Calculations on C$_{4}$H$_{10}$Cl$_{2}$N$_{10}$Zn in C2/c (4 GPa) with rVV10 yield a calculated smallest direct gap of 4.174 eV.

Calculations on ZnPb4S3Se2 in I4/mmm with PET-OMAD-S (machine-learned potential) yield a lowest Γ-point phonon frequency excluding acoustic modes (imaginary reported as negative) of -144.7 1/cm.